Calculated properties

reconstructed OH-terminated amorphous InGaZnO₄ after addition of HCl at 5.2 per nm², recoil ejection of ZnCl from the surface, kick along the outward normal to the group ZnCl as a whole, which has 1 Zn-O and 2 Zn-Cl bonds to the surface and whose Zn lies 1.47 Å below the highest atom, 1.16 nm² cell at 0 K
functional: r2SCAN
remark: a learned potential made the glass
mean Bader charge of the O bonded to it (before the kick): -1.29 e